First-principles data

compound  symmetry  case  functional  remark  result
LiNbO3-type TaLiO3  -  interstitial copper, growth conditions chosen to minimise the dopant's formation energy, Cu chemical potential 0 eV referenced to the element  r²SCAN with HSE06 band edges  a lower state may be missing; the guest may have taken a host atom's site; not checked against measurements  formation energy with Fermi level at valence band top (charge +3) -6.07 eV; formation energy with Fermi level at valence band top (charge +2) -4.18 eV; formation energy with Fermi level at valence band top (charge +1) -1.34 eV; formation energy with Fermi level in mid gap 1.25 eV
Aurivillius-phase Ta2Bi2SrO9  Cmc21, orthorhombic  boron dopant on an oxygen site, Wyckoff site 8b, CN = 1 (Ta), d_avg = 1.89 Å, elemental reservoirs  HSE  a lower state may be missing; not checked against measurements  formation energy with Fermi level at valence band top (charge -3) 16.69 eV
ordered Ga0.25Al0.75P  P-43m, cubic  scandium dopant on a gallium site, ordered phase of the alloy, optimal growth conditions for incorporation, chemical potentials of -3.39 eV (Sc) and -1.05 eV (Ga) relative to their elemental references  r²SCAN with HSE06 band edges  the defect may not keep this charge in a larger cell; not checked against measurements  formation energy with Fermi level at valence band top (charge -1) 4.37 eV